BiBr$_{4}$Gd$_{3}$O$_{4}$ (space group Amm2, orthorhombic) was studied in hybrid DFT (HSE06), where its calculated electronic band gap equals 4.9 eV.